First-principles data

Cu (Fm-3m), Cr migration by the vacancy mechanism, path: the lowest for long-range travel, on Cu's site, paired with a vacancy of Cu by DFT (r2SCAN) (remark: a rival form or path lies close; the same calculation in PBEsol missed its lab check) -> migration volume (positive if pressure raises the barrier) 1.7 Å^3, lowest slope of migration energy vs. tensile biaxial strain in the (111) plane among hop orientations -28 meV/%, dE_m/dε for in-plane biaxial strain, (111) plane (ε > 0 in tension, max. over orientations) -17 meV/%, minimum strain derivative of the migration barrier over orientations, uniaxial stress along [100] (tensile strain positive) -62 meV/%, highest change in migration barrier per unit tensile strain over all orientations, uniaxial stress along [100] 36 meV/%
surface reaction cyclo[CH(O)CHCHCHCHCH](ads) → C$_{6}$H$_{6}$(ads) + O(ads) on Ru(0001) by harmonic transition-state theory on rev-vdW-DF2 (remark: this method missed its lab check on barriers) -> log10 k$_{fwd}$ (s⁻¹) at 200 °C 8.2, log10 k$_{fwd}$ (s⁻¹) at 300 °C 9.1, log10 k$_{fwd}$ (s⁻¹) at 400 °C 9.7, lg(k$_{rev}$/s⁻¹) at 300 °C, site-normalised, unit coverages -4.0